Simulation summary

Q: What does LDA give for Cd2OSe [Pnma]?
A: The calculated ε(lowest unoccupied) − ε(highest occupied) is 0.000 eV.

Q: What does r²SCAN give for a substitutional Mg impurity at the Ti site (Mg_Ti) in ramsdellite-type titanium(IV) oxide (substituted fraction x = 1/8)?
A: The calculated ε(lowest unoccupied) − ε(highest occupied) is 1.131 eV.

Task: estimate the WC result for a neutral O monovacancy (V_O) (site 3 of 4) in FeLiSiO4 [Pc] (28-site supercell).
Answer: calculated ε(lowest unoccupied) − ε(highest occupied) 0.071 eV

Task: estimate the HSE06 result for a neutral Cd monovacancy (V_Cd) (site 1 of 6) in HgCd6S3Te4 [R3m] (42-site supercell) (remark: doubtful: the moment doesn't fit the electron count, so bands are partly filled on this k-mesh).
Answer: calculated ε(lowest unoccupied) − ε(highest occupied) 0.000 eV, net spin magnetic moment per cell 0.996 μ_B and largest on-site spin moment 0.126 μ_B